Simulation summary

According to r²SCAN, Li2VNbO6 (lithium vanadium niobium oxide) (Fm-3m) (remark: doubtful) has an electron effective mass of 0.44 electron masses.

At the GGA-PBEsol level, a freestanding sheet of hafnium(IV) selenide (HfSe2) shows an electron effective mass of 0.32 electron masses.